First-principles data

Within HSE06 hybrid DFT, a (100) surface slab of YTe2 (≈11 Å thick, Te → Se substitution at the outermost Te sites) is found to have a calculated band gap Eg of 0.00 eV.
The (11-20) surface of CdZn3S2Te2 (P3m1) (6.2 Å film) was studied in DFT (PBEsol), where its calculated band gap Eg equals 1.92 eV.
Within HSE12s, orthorhombic Cu2InSn (Pmmn) is found to have a calculated band gap Eg of 0.00 eV.
Within SOGGA, orthorhombic BaMg2CuIn (Fmm2) is found to have a calculated band gap Eg of 0.00 eV.
A (101) surface slab of TaAu (~8 Å thick ({221} of the parent cubic lattice)) was studied in v2-sregTM, where its calculated band gap Eg equals 0.00 eV.
Cs2ThI6 (Fm-3m) was studied in DSH, where its calculated band gap Eg equals 5.12 eV.
Within HSE06 hybrid DFT, monoclinic BeMg2SeS2 (Cm) is found to have a calculated band gap Eg of 3.94 eV.
tetragonal LaScRhSi2 (I-4m2) was studied in DFT (PBEsol), where its calculated band gap Eg equals 0.00 eV.